## free-standing HfO$_{2}$ slab (parent phase: tetragonal P42/nmc, orientation: (100), cation layers: 8), (a, b, c) = (3.6, 3.6, 5.2) Å for indexing, bare slab in a (1 × 2) simulation cell
one-shot HSE06 on r2SCAN+rVV10 orbitals and geometries results
remark: not checked against measurements; it may have no barrier to the lower form; only metastable; the k-mesh can miss a band edge
ionization potential (IP) at the face with the higher vacuum level: 6.94 eV
ionization potential (IP) at the face with the lower vacuum level: 6.47 eV
E$_{EA}$ on the high-vacuum-level side of the film: 2.00 eV
E$_{EA}$ on the low-vacuum-level side of the slab: 1.53 eV
calculated band gap E$_{g}$ (counting any surface states): 4.94 eV